crystal, symmetry, functional, states at Fermi level with spin-orbit coupling [per eV per atom]
Pt3RhSb4, "P2/m, #10", DFT (r2SCAN), 0.41
N3SnZr4, "P6_3/mmc, #194", DFT (r2SCAN), 0.36
AuSb4Y2, "P-4m2, #115", r2SCAN+rVV10, 0.39
Sc3SeTe3, "I4_132, #214", r2SCAN+rVV10, 0.47
Pd6Pt5Sn, "Cmmm, #65", DFT (r2SCAN), 1.05
Sn3AsSe6, P21/m, r2SCAN+rVV10, 0.32
BaGe2Pt, "Cmcm, #63", DFT (r2SCAN), 0.35
Li2Se3U, "C2/m, #12", DFT (r2SCAN), 0.16